Simulation summary

Formula, Space group, System, Method, "Shortest Sr–Se separation, defect charge +2 [Å]", "Sr off-site displacement, q = +2 [Å]", "Shortest Sr–Se separation, defect charge 0 [Å]", "Sr off-site displacement, q = 0 [Å]"
ordered Mg₀.₅Zn₀.₅Se, "P4̄m2, tetragonal", "strontium at the magnesium position, an ordered alloy", DD-RSH-CAM, 2.87, 1.76, 2.87, 0.02